Computed values

hybrid DFT (HSE06) predicts that the Hg_Hf defect in monoclinic HfO2 (total spin moment of 1 μB in the +1 charge state and 0 μB in the 0 charge state) (remark: the host also self-traps holes; such barriers missed their lab check, and real ones can be far lower) has a classical hole capture barrier at charge 0 from the configuration coordinate diagram of 0.02 eV and an Eb (Marcus), hole capture, q = 0 of 0.00 eV.